At the r2SCAN level, YbAl2Ge2 (P-3m1) shows an interband part of Im ε(ω) at a photon energy of 3 eV of 23 and an interband part of Im ε(ω) at a photon energy of 5 eV of 13.
At the r2SCAN level, orthorhombic Ca₄Al₅Si₆ (Cmc2₁) shows an elastic tensor component C44 of 39.6 GPa, an elastic tensor component C55 of 39.3 GPa and an elastic tensor component C66 of 55.0 GPa.
According to r2SCAN, rhombohedral SrBiO₃ (R3̄) has a principal component of the electric field gradient at the strontium site of 7.84 ×10²¹ V/m², a Sr quadrupolar asymmetry parameter ηQ of 0.00, an absolute value of eQV_zz/h at the strontium nucleus of 57.8 MHz, a max. NQR freq. (Sr) of 9.64 MHz, a principal component of the electric field gradient at the oxygen site of 10.2 ×10²¹ V/m² and an O quadrupolar asymmetry parameter ηQ of 0.10.
At the r2SCAN+U level, monoclinic BaZnMoF₇ (P2₁/c) shows an average Bader volume of Ba of 23.8 Å^3, an average Bader volume of Zn of 8.5 Å^3, an average Bader volume of Mo of 12.5 Å^3 and an average Bader volume of F of 13.4 Å^3.
According to r2SCAN, rhombohedral NdGa₃(BO₃)₄ (R32) has a per-atom electron population of the occupied B(2p) states of 1.0, an occupied B 2p band centre relative to the VBM of -4.55 eV, a per-atom electron population of the occupied O(2p) states of 4.9 and an occupied O 2p band centre relative to the VBM of -2.90 eV.
At the r2SCAN+rVV10 level, monoclinic ordered ZrSe₁.₅S₁.₅ (Pm) shows a distance between nearest sulfur atoms of 2.08 angstrom, a NN Se–S separation of 2.22 angstrom, a NN Zr–S separation of 2.61 angstrom and a NN Zr–Se separation of 2.74 angstrom.
At the r2SCAN level, tetragonal Y₅Zn₂Sb (I4/mcm) shows a total magnetic moment per atom of 0.00 μB per atom.
According to r2SCAN, TbAl2 (Fd-3m) has a distance between nearest aluminum atoms of 2.78 angstrom and a NN Tb–Al separation of 3.26 angstrom.
According to r2SCAN, Sr2PdAl7 (P-4m2) has a (ρλ)_max (worst transport axis) of 36.5 ×10⁻¹⁶ Ω m².
At the r2SCAN level, beta-YF3-type GdF₃ shows a Gd local moment of 6.89 Bohr magnetons.
At the r2SCAN+rVV10 level, orthorhombic Eu₃Bi₄S₉ (Pnma) shows a NN Bi–S separation of 2.52 angstrom and a NN Eu–S separation of 3.00 angstrom.
At the r2SCAN+rVV10 level, monoclinic C₃N₃Cl₃ (C2/c) shows an E(VB) − E(VB−1) of 0.00 eV.
At the r2SCAN level, monoclinic Cu₂ZrTeSeS (C2/m) shows a computed band gap Eg of 0.16 eV.
At the r2SCAN level, orthorhombic Ca₃Ga₂Sn₂ (Immm) shows a computed band gap Eg of 0.00 eV.
At the r2SCAN+rVV10 level, Li3Ce3HfSe8 (R-3m) shows a modulus of the Ce atomic spin moment with SO coupling of 0.99 Bohr magnetons and a total spin mag. moment incl. SO coupling of 2.97 μB per formula unit.
At the r2SCAN level, monoclinic BaCuPaS₄ (P2₁/m) shows a CBM effective mass of 15.00 m0.
At the r2SCAN level, orthorhombic La₅Y₂Sc (Pbam) shows a volume per atom of 35.4 Å³/atom.
At the r2SCAN+rVV10 level, cubic K₂LiScBr₆ (Fm3̄m) shows a max. NQR freq. (Br) of 46.4 MHz.
According to r2SCAN, Ca2PtGa7 (P-4m2) has a real dielectric function ε1(633 nm) of -0.29 and an ε″(633 nm) of 30.
According to r2SCAN, ZrNiIrAl (F-43m) has a volume per atom of 15.1 Å³/atom.
At the r2SCAN+U level, trigonal KMgPuBr₆ (P3̄1c) shows a computed band gap Eg of 1.97 eV.
At the r2SCAN level, monoclinic La₃Tc₂O₁₀ (C2/m) shows a mean Bader charge on lanthanum atoms of 2.23 e, a mean Bader charge on technetium atoms of 2.32 e and a mean Bader charge on oxygen atoms of -1.13 e.
According to r2SCAN+U, monoclinic Ca₂BiMnO₆ (P2₁/m) has a mean Mn spin magnetic moment including the spin polarization it induces of 4 Bohr magnetons.
At the r2SCAN shifted to the HSE06 gap level, Ca4GeP4 (P42/nmc) shows a static refractive index n(0) of 2.88, a clamped-ion dielectric permittivity ε(∞) of 8.29, a n(589 nm) of 3.40, a zero-frequency electronic birefringence Δn(0) of 0.029, an optical birefringence at 589 nm of 0.030 and a direct optical absorption onset E_onset at 1 μm⁻¹ of 1.63 eV.